First-principles data

bare β-Si3N4(0001), band of the C-H stretch of CH2 bonded to C and N (the highest in wavenumber of 3 such; 2 modes per cell) at the reacting site after the step Hf(NEtMe)4 → Hf(NEtMe)3* + NEtMe*, 1.5 nm² cell by DFT (PBEsol) (remark: not checked against measurements; the product may have lower forms; rough, from few k-points) => infrared intensity per cell, sum of the two in-plane polarizations 45 km/mol
Pbcn-phase Hf0.5Zr0.5O2 with Al and Ta substituting 3.12% and 3.12% of the cations, respectively, σ = 0, single SQS configuration, Hf15Zr15AlTaO64 by r²SCAN+rVV10 => ECN of Ta 5.8, mean bond length at Ta sites 1.983 Å, ECN of O 2.9, mean bond length at O sites 2.077 Å
diamond cubic silicon, substitutional zinc dopant neighboring a substitutional bismuth dopant, charge -1, atom: Bi with 3 Si at 2.62 Å and 1 Zn at 2.65 Å, part of the defect by r²SCAN ΔSCF (remark: such values missed their lab check, which had only other elements; one k-point can split like atoms by about 0.3 eV; the frozen core may make Bi's shifts too large) => Bi 4f XPS chemical shift vs. Bi on the Si site (q = +1) -1.09 eV, Bi 4f initial-state CLS vs. Bi_Si (q = +1) -1.09 eV, core-hole screening contribution to the Bi 4f binding-energy shift with respect to substitutional Bi_Si with charge +1 0.00 eV
monoclinic hafnium oxide, oxygen-site arsenic, charge -1, on the O site with 3 Hf at 2.04 to 2.14 Å, atom: O with 3 Hf at 2.08 to 2.18 Å and 1 O at 2.64 Å, 2.7 Å from the defect by HSE06 ΔSCF on r²SCAN geometries (remark: such values missed their lab check) => oxygen 1s core-electron binding energy minus its value at the same site in the defect-free lattice -0.72 eV, O 1s binding energy minus its site-averaged value in the defect-free lattice -0.98 eV
amorphous In-Ga-O with In:Ga = 3:1, O atom (bonded to 4 In; 3.29 Å from the defect) at interstitial H (charge +1; as a hydroxyl; nearest metals In at 2.5 Å, In at 2.6 Å, In at 2.8 Å, In at 2.9 Å and In at 2.9 Å) by LAK on r²SCAN geometries (remark: such values missed their lab check; a learned potential made the glass) => ¹⁷O quadrupolar coupling constant C_Q 3.05 MHz
layered hexagonal (held flat) AlN with B on 2.08% of the cation sites, stress-free, one quasi-random Al47BN48 cell by DFT (PBEsol) (remark: not checked against measurements) => unit-cell parameter a 3.281 Å, unit-cell dimension along the c axis 4.168 Å
bare α-Al2O3(0001), reaction MoCl5 → MoCl4* + Cl* (dissociative adsorption), 1.37 nm² cell by r²SCAN+rVV10 (remark: the saddle covers only part of the step) => zero-point correction to the activation barrier, from the start of the path -0.01 eV, ZPE contribution to the saddle-point energy relative to the separated reactants 0.00 eV
an intermediate of the gas-phase ligand exchange NbCl5 + Al(C2H5)3 → Nb(C2H5)Cl4 + Al(C2H5)2Cl, singlet, with both the old and the new bonds by PW6B95-D3(BJ)//ωB97X-D3(BJ) (remark: not checked against measurements) => H(298 K) − ΣH(free reactants, 298 K) -95.7 kJ mol⁻¹